Relaxed structures from a DFT study of the reaction O-AlCl2* + H2O → O-AlCl(OH)* + HCl (co-reactant's ligand exchange; following O-H* + AlCl3 → O-AlCl2* + HCl; the grafted Al is bonded to one O and one OH of the surface) on hydroxylated hexagonal La2O3(0001), with 10.0 OH per nm²

They can include metastable forms and reference structures, such as a clean host or a free molecule. Learned potentials proposed many of the starting structures, and made any amorphous part.

A slab (AlCl2H13La36O61), relaxed in r2SCAN+rVV10 with the first 45 atoms held:
113
Lattice="11.7859 0 0 -5.893 10.2069 0 0 0 27.5" pbc="T T F"
O 1.963 1.134 6
O 5.891 1.134 6
O 9.82 1.134 6
O -0.001 4.536 6
O 3.927 4.536 6
O 7.856 4.536 6
O -1.966 7.938 6
O 1.963 7.938 6
O 5.891 7.938 6
La -0.001 2.267 6.603
La 3.928 2.267 6.603
La 7.856 2.267 6.603
La -1.965 5.67 6.603
La 1.963 5.67 6.603
La 5.892 5.67 6.603
La -3.93 9.072 6.603
La -0.001 9.072 6.603
La 3.928 9.072 6.603
O 3.926 0 8.106
O 7.855 0 8.106
O 11.784 0 8.106
O 1.962 3.402 8.106
O 5.891 3.402 8.106
O 9.82 3.402 8.106
O -0.002 6.805 8.106
O 3.926 6.805 8.106
O 7.855 6.805 8.106
La 1.96 1.131 9.585
La 5.888 1.131 9.585
La 9.817 1.131 9.585
La -0.005 4.533 9.585
La 3.924 4.533 9.585
La 7.853 4.533 9.585
La -1.969 7.936 9.585
La 1.96 7.936 9.585
La 5.888 7.936 9.585
O -0.004 2.265 10.241
O 3.924 2.265 10.241
O 7.853 2.265 10.241
O -1.968 5.668 10.241
O 1.96 5.668 10.241
O 5.889 5.668 10.241
O -3.933 9.07 10.241
O -0.004 9.07 10.241
O 3.924 9.07 10.241
O 5.898 1.041 12.029
O 1.889 1.171 12.036
O 5.881 7.933 11.967
O 9.887 1.158 12.05
O 3.989 4.582 12.08
O 7.796 4.572 12.092
O -1.944 7.893 12.129
O 1.923 7.893 12.12
O -0.002 4.571 12.261
La 3.915 2.225 12.667
La 7.878 2.218 12.689
La 5.89 5.78 12.735
La -0.009 9.058 12.65
La 0.001 2.251 12.793
La -2.058 5.634 12.754
La 2.058 5.644 12.752
La -3.995 9.102 12.751
La 3.965 9.088 12.773
O 5.897 2.815 14.169
O 2.586 3.242 14.337
O 4.031 7.176 14.32
O -4.049 7.287 14.343
O 5.841 9.835 14.268
O 3.651 0.223 14.369
O 9.231 3.224 14.359
O 8.122 0.197 14.465
H 5.902 3.676 14.662
O -0.008 8.661 14.999
O -1.719 5.816 15.127
O 1.696 5.847 15.134
O 0.066 2.38 15.248
O 5.918 5.196 15.243
La 5.87 0.804 15.639
La 2.112 1.377 15.822
La 9.834 1.369 15.821
La 3.724 4.679 15.825
La 5.87 7.823 15.757
La 8.091 4.617 15.896
La -2.068 7.994 15.892
La 2.003 7.97 15.974
La 0.005 4.617 16.128
O 4.303 2.463 16.666
O 7.559 2.242 16.764
O 3.96 9.334 16.829
O -4.579 9.564 17.065
O 7.904 6.702 17.219
O 0 6.886 17.247
O 3.833 6.562 17.313
O -1.577 9.88 17.308
O 1.733 3.406 17.438
O -1.876 3.661 17.361
H 4.376 2.26 17.61
H 7.354 2.282 17.707
H 0.231 0.447 17.836
H 4.184 9.243 17.76
H -3.975 9.319 17.776
O 1.073 9.663 17.823
O -0.388 1.196 18.047
H 0.17 1.986 18.126
H -3.839 6.752 18.179
H -0.087 6.997 18.202
H 1.814 10.129 18.219
H 2.171 3.444 18.294
H 9.78 3.386 18.272
H 3.837 6.654 18.27
Al -0.52 9.807 18.649
Cl 5.536 1.551 19.632
Cl -0.906 8.271 20.093

A slab (AlCl2H13La36O61), relaxed in r2SCAN+rVV10 with the first 45 atoms held:
113
Lattice="11.7859 0 0 -5.893 10.2069 0 0 0 27.5" pbc="T T F"
O 1.963 1.134 6
O 5.891 1.134 6
O 9.82 1.134 6
O -0.001 4.536 6
O 3.927 4.536 6
O 7.856 4.536 6
O -1.966 7.938 6
O 1.963 7.938 6
O 5.891 7.938 6
La -0.001 2.267 6.603
La 3.928 2.267 6.603
La 7.856 2.267 6.603
La -1.965 5.67 6.603
La 1.963 5.67 6.603
La 5.892 5.67 6.603
La -3.93 9.072 6.603
La -0.001 9.072 6.603
La 3.928 9.072 6.603
O 3.926 0 8.106
O 7.855 0 8.106
O 11.784 0 8.106
O 1.962 3.402 8.106
O 5.891 3.402 8.106
O 9.82 3.402 8.106
O -0.002 6.805 8.106
O 3.926 6.805 8.106
O 7.855 6.805 8.106
La 1.96 1.131 9.585
La 5.888 1.131 9.585
La 9.817 1.131 9.585
La -0.005 4.533 9.585
La 3.924 4.533 9.585
La 7.853 4.533 9.585
La -1.969 7.936 9.585
La 1.96 7.936 9.585
La 5.888 7.936 9.585
O -0.004 2.265 10.241
O 3.924 2.265 10.241
O 7.853 2.265 10.241
O -1.968 5.668 10.241
O 1.96 5.668 10.241
O 5.889 5.668 10.241
O -3.933 9.07 10.241
O -0.004 9.07 10.241
O 3.924 9.07 10.241
O 5.916 1.057 12.031
O 1.879 1.179 12.047
O 5.888 7.929 11.967
O 9.892 1.143 12.05
O 4.002 4.572 12.066
O 7.82 4.573 12.116
O -1.964 7.926 12.12
O 1.887 7.87 12.109
O -0.013 4.557 12.262
La 3.919 2.225 12.685
La 7.904 2.227 12.688
La 2.059 5.624 12.742
La 5.892 5.768 12.732
La 3.928 9.045 12.731
La -4.004 9.117 12.745
La -0.013 9.077 12.656
La -0.008 2.257 12.814
La -2.045 5.667 12.76
O 5.952 2.839 14.172
O 2.607 3.277 14.341
O 3.985 7.069 14.29
O -4.064 7.34 14.324
O 5.646 9.82 14.272
O 8.095 0.102 14.398
O 3.668 0.315 14.396
O 9.357 3.157 14.376
H 5.908 3.698 14.67
O -0.076 8.687 15.004
O -1.772 5.839 15.12
O 1.577 5.846 15.097
O 5.95 5.215 15.246
O 0.132 2.318 15.347
La 5.91 0.832 15.652
La 9.939 1.114 15.673
La 5.872 7.789 15.732
La 3.707 4.759 15.796
La 2.226 1.465 15.949
La 8.105 4.561 15.892
La 1.914 7.952 15.917
La -2.127 8.032 15.951
La -0.057 4.587 16.111
O 7.783 2.189 16.707
O 4.455 2.574 16.673
O -4.373 9.47 16.755
O 3.945 9.254 16.877
O 7.834 6.658 17.217
O -0.05 6.886 17.24
O 1.919 3.689 17.34
O -1.516 9.975 17.322
O 3.802 6.642 17.369
H 4.537 2.421 17.626
H 3.983 8.599 17.588
H 7.7 2.201 17.668
O -1.984 4.224 17.739
H -4.102 9.32 17.668
O 1.113 9.652 17.788
O 10.57 1.836 18.137
H 1.926 10.033 18.135
H -1.556 2.79 18.2
H 7.822 6.673 18.178
H -0.082 7.023 18.194
H 2.081 3.655 18.287
H 3.731 6.4 18.297
H -1.972 4.91 18.413
Al -0.449 9.862 18.652
H 10.359 1.381 18.954
Cl 5.691 1.577 19.658
Cl -0.87 8.309 20.079

A slab (AlCl2H13La36O61), relaxed in r2SCAN+rVV10 with the first 45 atoms held:
113
Lattice="11.7859 0 0 -5.893 10.2069 0 0 0 27.5" pbc="T T F"
O 1.963 1.134 6
O 5.892 1.134 6
O 9.82 1.134 6
O -0.001 4.536 6
O 3.927 4.536 6
O 7.856 4.536 6
O -1.966 7.938 6
O 1.963 7.938 6
O 5.892 7.938 6
La -0.001 2.267 6.603
La 3.928 2.267 6.603
La 7.856 2.267 6.603
La -1.965 5.67 6.603
La 1.963 5.67 6.603
La 5.892 5.67 6.603
La -3.93 9.072 6.603
La -0.001 9.072 6.603
La 3.928 9.072 6.603
O 3.926 0 8.106
O 7.855 0 8.106
O 11.784 0 8.106
O 1.962 3.402 8.106
O 5.891 3.402 8.106
O 9.82 3.402 8.106
O -0.002 6.805 8.106
O 3.926 6.805 8.106
O 7.855 6.805 8.106
La 1.96 1.131 9.585
La 5.888 1.131 9.585
La 9.817 1.131 9.585
La -0.005 4.533 9.585
La 3.924 4.533 9.585
La 7.853 4.533 9.585
La -1.969 7.936 9.585
La 1.96 7.936 9.585
La 5.888 7.936 9.585
O -0.004 2.265 10.241
O 3.924 2.265 10.241
O 7.853 2.265 10.241
O -1.968 5.668 10.241
O 1.96 5.668 10.241
O 5.889 5.668 10.241
O -3.933 9.07 10.241
O -0.004 9.07 10.241
O 3.924 9.07 10.241
O 5.901 1.044 12.028
O 1.889 1.176 12.048
O 9.883 1.16 12.038
O 5.893 7.93 11.962
O 4.002 4.579 12.07
O 7.813 4.575 12.099
O -1.954 7.911 12.122
O 1.902 7.88 12.126
O -0.019 4.558 12.271
La 3.915 2.231 12.685
La 7.88 2.225 12.67
La 2.05 5.618 12.737
La 5.898 5.775 12.729
La -0.014 9.062 12.655
La 3.959 9.08 12.74
La -0.005 2.237 12.813
La -2.057 5.659 12.772
La -4 9.112 12.758
O 5.93 2.825 14.164
O 5.743 9.863 14.205
O 9.284 3.18 14.343
O 2.58 3.294 14.324
O 4.016 7.159 14.321
O -4.057 7.294 14.314
O 8.123 0.145 14.437
O 3.696 0.321 14.443
H 5.903 3.682 14.664
O -0.047 8.669 15.012
O 1.64 5.876 15.089
O 5.939 5.21 15.237
O -1.77 5.821 15.165
O 0.086 2.343 15.345
La 5.874 0.809 15.645
La 9.841 1.304 15.738
La 5.9 7.82 15.722
La 3.716 4.749 15.805
La 2.152 1.48 15.922
La 8.09 4.569 15.899
La 2.012 7.992 15.862
La -2.08 8.001 16.011
La -0.013 4.629 16.141
O 7.604 2.216 16.722
O 4.403 2.518 16.665
O -4.219 9.382 16.671
O 4.077 9.425 16.94
O 1.937 3.752 17.339
O 7.893 6.58 17.268
O 3.857 6.715 17.297
O -0.017 6.898 17.259
O -1.822 3.529 17.367
O -1.339 9.851 17.525
H 4.444 2.383 17.62
H -4.176 9.449 17.634
H 7.45 2.197 17.676
H 4.091 8.779 17.656
O 1.34 9.638 17.747
H 2.198 9.976 18.024
H 3.409 0.386 18.233
H 2.135 3.47 18.235
H 3.753 6.527 18.235
H 7.879 6.676 18.224
H -0.003 6.977 18.221
H 9.751 3.383 18.292
O 2.595 0.92 18.563
Al -0.124 9.765 18.738
H 2.866 1.302 19.403
Cl 5.906 1.531 19.691
Cl -0.301 8.257 20.246

A slab (AlClH12La36O61), relaxed in r2SCAN+rVV10 with the first 45 atoms held:
111
Lattice="11.7859 0 0 -5.893 10.2069 0 0 0 27.5" pbc="T T F"
O 1.963 1.134 6
O 5.891 1.134 6
O 9.82 1.134 6
O -0.001 4.536 6
O 3.927 4.536 6
O 7.856 4.536 6
O -1.966 7.938 6
O 1.963 7.938 6
O 5.891 7.938 6
La -0.001 2.267 6.603
La 3.928 2.267 6.603
La 7.856 2.267 6.603
La -1.965 5.67 6.603
La 1.963 5.67 6.603
La 5.892 5.67 6.603
La -3.93 9.072 6.603
La -0.001 9.072 6.603
La 3.928 9.072 6.603
O 3.926 0 8.106
O 7.855 0 8.106
O 11.784 0 8.106
O 1.962 3.402 8.106
O 5.891 3.402 8.106
O 9.82 3.402 8.106
O -0.002 6.805 8.106
O 3.926 6.805 8.106
O 7.855 6.805 8.106
La 1.96 1.131 9.585
La 5.888 1.131 9.585
La 9.817 1.131 9.585
La -0.005 4.533 9.585
La 3.924 4.533 9.585
La 7.853 4.533 9.585
La -1.969 7.936 9.585
La 1.96 7.936 9.585
La 5.888 7.936 9.585
O -0.004 2.265 10.241
O 3.924 2.265 10.241
O 7.853 2.265 10.241
O -1.968 5.668 10.241
O 1.96 5.668 10.241
O 5.889 5.668 10.241
O -3.933 9.07 10.241
O -0.004 9.07 10.241
O 3.924 9.07 10.241
O 5.903 1.046 12.028
O 1.88 1.179 12.044
O 9.89 1.156 12.044
O 5.891 7.929 11.97
O 3.995 4.585 12.073
O 7.815 4.578 12.107
O -1.958 7.904 12.121
O 1.905 7.878 12.119
O -0.01 4.558 12.267
La -0.015 9.061 12.647
La 3.915 2.231 12.675
La 7.883 2.222 12.672
La 5.893 5.773 12.735
La -0.005 2.245 12.816
La 2.053 5.629 12.751
La -2.046 5.651 12.77
La -3.996 9.114 12.752
La 3.951 9.073 12.752
O 5.927 2.839 14.152
O 9.287 3.163 14.348
O 2.611 3.272 14.347
O 4.012 7.143 14.325
O -4.044 7.33 14.346
O 5.726 9.844 14.254
O 8.128 0.142 14.43
O 3.666 0.289 14.373
H 5.906 3.692 14.658
O -0.046 8.645 14.982
O 1.645 5.853 15.121
O 5.95 5.217 15.243
O -1.756 5.787 15.161
O 0.117 2.334 15.35
La 5.876 0.802 15.621
La 9.861 1.286 15.73
La 5.884 7.834 15.743
La 3.727 4.74 15.816
La 2.205 1.437 15.904
La 8.098 4.56 15.899
La 1.978 7.981 15.911
La -2.098 7.999 15.953
La -0.004 4.611 16.181
O 7.604 2.202 16.725
O 4.416 2.527 16.677
O -4.349 9.462 16.809
O 3.99 9.408 16.938
O 7.898 6.609 17.254
O 3.842 6.682 17.325
O -0.032 6.898 17.276
O -1.493 9.922 17.309
O -1.829 3.522 17.384
O 1.93 3.638 17.38
H 4.495 2.334 17.622
H 7.426 2.196 17.674
H 4.05 8.826 17.703
H -3.997 9.329 17.696
O 1.15 9.674 17.715
H 1.954 10.075 18.058
H -3.853 6.672 18.213
H -0.1 7.084 18.224
H 9.728 3.347 18.299
H 2.198 3.583 18.302
H 3.755 6.532 18.271
Al -0.404 9.758 18.625
Cl 5.685 1.457 19.717
O -0.646 8.407 19.676
H -0.58 8.49 20.625

A slab (AlClH12La36O61), relaxed in r2SCAN+rVV10 with the first 45 atoms held:
111
Lattice="11.7859 0 0 -5.893 10.2069 0 0 0 27.5" pbc="T T F"
O 1.963 1.134 6
O 5.891 1.134 6
O 9.82 1.134 6
O -0.001 4.536 6
O 3.927 4.536 6
O 7.856 4.536 6
O -1.966 7.938 6
O 1.963 7.938 6
O 5.891 7.938 6
La -0.001 2.267 6.603
La 3.928 2.267 6.603
La 7.856 2.267 6.603
La -1.965 5.67 6.603
La 1.963 5.67 6.603
La 5.892 5.67 6.603
La -3.93 9.072 6.603
La -0.001 9.072 6.603
La 3.928 9.072 6.603
O 3.926 0 8.106
O 7.855 0 8.106
O 11.784 0 8.106
O 1.962 3.402 8.106
O 5.891 3.402 8.106
O 9.82 3.402 8.106
O -0.002 6.805 8.106
O 3.926 6.805 8.106
O 7.855 6.805 8.106
La 1.96 1.131 9.585
La 5.888 1.131 9.585
La 9.817 1.131 9.585
La -0.005 4.533 9.585
La 3.924 4.533 9.585
La 7.853 4.533 9.585
La -1.969 7.936 9.585
La 1.96 7.936 9.585
La 5.888 7.936 9.585
O -0.004 2.265 10.241
O 3.924 2.265 10.241
O 7.853 2.265 10.241
O -1.968 5.668 10.241
O 1.96 5.668 10.241
O 5.889 5.668 10.241
O -3.933 9.07 10.241
O -0.004 9.07 10.241
O 3.924 9.07 10.241
O 5.904 1.046 12.035
O 1.878 1.18 12.042
O 9.891 1.154 12.044
O 5.893 7.927 11.971
O 3.995 4.587 12.07
O 7.82 4.58 12.108
O -1.961 7.905 12.118
O 1.901 7.877 12.115
O -0.011 4.556 12.281
La -0.017 9.059 12.644
La 3.912 2.235 12.673
La 7.888 2.225 12.67
La 5.892 5.771 12.735
La -0.005 2.241 12.822
La 2.055 5.633 12.755
La -2.045 5.654 12.774
La -3.996 9.116 12.751
La 3.947 9.069 12.753
O 5.931 2.859 14.134
O 4.012 7.129 14.316
O 5.7 9.836 14.258
O 8.119 0.143 14.431
O 3.672 0.303 14.362
O 9.295 3.155 14.356
O 2.617 3.275 14.355
O -4.034 7.355 14.36
H 5.914 3.705 14.652
O -0.055 8.639 14.983
O 1.642 5.859 15.122
O 5.966 5.225 15.243
O -1.762 5.781 15.167
O 0.134 2.312 15.357
La 5.881 0.81 15.579
La 9.869 1.276 15.733
La 5.879 7.837 15.74
La 3.737 4.746 15.813
La 2.242 1.439 15.931
La 8.102 4.55 15.915
La 1.959 7.979 15.931
La -2.104 7.998 15.963
La 0.001 4.589 16.158
O 7.599 2.188 16.739
O 4.452 2.553 16.681
O -4.374 9.471 16.816
O 3.955 9.403 16.947
O 7.901 6.608 17.265
O 3.852 6.68 17.328
O -0.031 6.88 17.275
O -1.533 9.964 17.269
O -1.816 3.514 17.381
O 1.936 3.647 17.378
H 4.608 2.355 17.619
H 7.319 2.177 17.665
H 4.035 8.824 17.712
H -4.026 9.331 17.704
O 1.096 9.671 17.736
H 1.903 10.095 18.047
H 7.928 6.675 18.224
H -0.065 7.063 18.222
H 9.721 3.313 18.286
H 2.211 3.6 18.297
H 3.795 6.521 18.274
Al -0.453 9.995 18.602
O 5.639 1.427 19.195
H 5.582 1.625 20.129
Cl -0.833 8.555 20.165

A slab (AlClH12La36O61), relaxed in r2SCAN+rVV10 with the first 45 atoms held:
111
Lattice="11.7859 0 0 -5.893 10.2069 0 0 0 27.5" pbc="T T F"
O 1.963 1.134 6
O 5.892 1.134 6
O 9.82 1.134 6
O -0.001 4.536 6
O 3.927 4.536 6
O 7.856 4.536 6
O -1.966 7.938 6
O 1.963 7.938 6
O 5.892 7.938 6
La -0.001 2.267 6.603
La 3.928 2.267 6.603
La 7.856 2.267 6.603
La -1.965 5.67 6.603
La 1.963 5.67 6.603
La 5.892 5.67 6.603
La -3.93 9.072 6.603
La -0.001 9.072 6.603
La 3.928 9.072 6.603
O 3.926 0 8.106
O 7.855 0 8.106
O 11.784 0 8.106
O 1.962 3.402 8.106
O 5.891 3.402 8.106
O 9.82 3.402 8.106
O -0.002 6.805 8.106
O 3.926 6.805 8.106
O 7.855 6.805 8.106
La 1.96 1.131 9.585
La 5.888 1.131 9.585
La 9.817 1.131 9.585
La -0.005 4.533 9.585
La 3.924 4.533 9.585
La 7.853 4.533 9.585
La -1.969 7.936 9.585
La 1.96 7.936 9.585
La 5.888 7.936 9.585
O -0.004 2.265 10.241
O 3.924 2.265 10.241
O 7.853 2.265 10.241
O -1.968 5.668 10.241
O 1.96 5.668 10.241
O 5.889 5.668 10.241
O -3.933 9.07 10.241
O -0.004 9.07 10.241
O 3.924 9.07 10.241
O 5.902 1.046 12.027
O 1.88 1.179 12.043
O 9.89 1.156 12.045
O 5.89 7.93 11.967
O 3.995 4.585 12.074
O 7.815 4.577 12.105
O -1.956 7.904 12.122
O 1.905 7.878 12.117
O -0.009 4.558 12.267
La -0.015 9.062 12.647
La 3.915 2.231 12.674
La 7.883 2.222 12.672
La 5.894 5.775 12.734
La -0.004 2.245 12.816
La 2.054 5.632 12.752
La -2.047 5.65 12.769
La -3.997 9.113 12.751
La 3.952 9.073 12.752
O 5.924 2.836 14.152
O 9.287 3.165 14.347
O 2.605 3.267 14.344
O 4.013 7.143 14.32
O -4.046 7.32 14.339
O 5.733 9.842 14.251
O 8.127 0.147 14.431
O 3.666 0.284 14.37
H 5.907 3.691 14.656
O -0.041 8.643 14.984
O 1.649 5.854 15.126
O 5.95 5.212 15.239
O -1.752 5.788 15.158
O 0.114 2.333 15.353
La 5.876 0.8 15.62
La 9.857 1.29 15.732
La 5.883 7.832 15.739
La 3.729 4.735 15.813
La 2.202 1.433 15.901
La 8.099 4.564 15.896
La -2.097 7.999 15.947
La 1.978 7.979 15.922
La -0.003 4.611 16.18
O 7.602 2.201 16.727
O 4.415 2.524 16.675
O -4.354 9.459 16.808
O 3.982 9.408 16.938
O 7.898 6.61 17.25
O 3.868 6.676 17.318
O -0.034 6.897 17.277
O -1.499 9.924 17.302
O -1.834 3.53 17.384
O 1.93 3.636 17.379
H 4.491 2.331 17.62
H 7.42 2.202 17.676
H 4.053 8.845 17.716
H -3.997 9.323 17.692
O 1.142 9.668 17.728
H 1.939 10.084 18.069
H -3.847 6.675 18.209
H -0.11 7.084 18.224
H 9.726 3.356 18.3
H 2.198 3.581 18.3
H 3.836 6.524 18.267
Al -0.419 9.761 18.625
Cl 5.677 1.461 19.715
O -0.698 8.418 19.675
H -0.58 8.483 20.621

A slab (AlClH12La36O61), relaxed in r2SCAN+rVV10 with the first 45 atoms held:
111
Lattice="11.7859 0 0 -5.893 10.2069 0 0 0 27.5" pbc="T T F"
O 1.963 1.134 6
O 5.891 1.134 6
O 9.82 1.134 6
O -0.001 4.536 6
O 3.927 4.536 6
O 7.856 4.536 6
O -1.966 7.938 6
O 1.963 7.938 6
O 5.891 7.938 6
La -0.001 2.267 6.603
La 3.928 2.267 6.603
La 7.856 2.267 6.603
La -1.965 5.67 6.603
La 1.963 5.67 6.603
La 5.892 5.67 6.603
La -3.93 9.072 6.603
La -0.001 9.072 6.603
La 3.928 9.072 6.603
O 3.926 0 8.106
O 7.855 0 8.106
O 11.784 0 8.106
O 1.962 3.402 8.106
O 5.891 3.402 8.106
O 9.82 3.402 8.106
O -0.002 6.805 8.106
O 3.926 6.805 8.106
O 7.855 6.805 8.106
La 1.96 1.131 9.585
La 5.888 1.131 9.585
La 9.817 1.131 9.585
La -0.005 4.533 9.585
La 3.924 4.533 9.585
La 7.853 4.533 9.585
La -1.969 7.936 9.585
La 1.96 7.936 9.585
La 5.888 7.936 9.585
O -0.004 2.265 10.241
O 3.924 2.265 10.241
O 7.853 2.265 10.241
O -1.968 5.668 10.241
O 1.96 5.668 10.241
O 5.889 5.668 10.241
O -3.933 9.07 10.241
O -0.004 9.07 10.241
O 3.924 9.07 10.241
O 5.902 1.046 12.028
O 1.88 1.179 12.043
O 9.89 1.156 12.045
O 5.891 7.93 11.968
O 3.994 4.585 12.073
O 7.815 4.577 12.106
O -1.958 7.904 12.121
O 1.904 7.878 12.117
O -0.01 4.558 12.269
La -0.015 9.061 12.647
La 3.915 2.231 12.674
La 7.883 2.222 12.673
La 5.893 5.775 12.734
La -0.005 2.246 12.817
La 2.054 5.632 12.752
La -2.047 5.65 12.769
La -3.997 9.115 12.751
La 3.951 9.071 12.751
O 5.925 2.839 14.151
O 9.29 3.163 14.348
O 2.606 3.271 14.344
O 4.016 7.134 14.316
O -4.041 7.33 14.345
O 5.723 9.84 14.253
O 8.125 0.145 14.432
O 3.665 0.287 14.369
H 5.911 3.694 14.657
O -0.044 8.643 14.984
O 1.648 5.856 15.125
O 5.957 5.214 15.239
O -1.754 5.786 15.159
O 0.118 2.329 15.351
La 5.877 0.803 15.619
La 9.861 1.285 15.732
La 5.882 7.832 15.74
La 3.732 4.738 15.807
La 2.208 1.435 15.906
La 8.102 4.56 15.901
La -2.102 7.998 15.945
La 1.971 7.979 15.926
La 0 4.608 16.176
O 7.604 2.2 16.728
O 4.421 2.531 16.675
O -4.362 9.464 16.81
O 3.976 9.407 16.94
O 7.9 6.61 17.252
O 3.87 6.679 17.316
O -0.028 6.895 17.276
O -1.509 9.932 17.297
O -1.827 3.521 17.384
O 1.934 3.639 17.378
H 4.496 2.339 17.62
H 7.423 2.198 17.676
H 4.053 8.832 17.708
H -4.001 9.329 17.693
O 1.129 9.672 17.727
H 1.929 10.081 18.071
H -3.844 6.678 18.21
H -0.111 7.086 18.222
H 9.735 3.346 18.301
H 2.204 3.587 18.298
H 3.832 6.517 18.263
Al -0.433 9.767 18.623
Cl 5.663 1.463 19.717
O -0.714 8.418 19.664
H -0.611 8.479 20.612
